DFT results

BaNdNbVO6 (P-42_1m) was studied in r2SCAN (remark: 4f moments left out), where its highest magnetic moment on any atom equals 1.64 μ_B, its Js equals 0.00 T, its spin polarization ratio at the Fermi energy (absolute value) equals 0.00 % and its energy by which FM order is favored over the best competing order equals -66 meV per magnetic atom.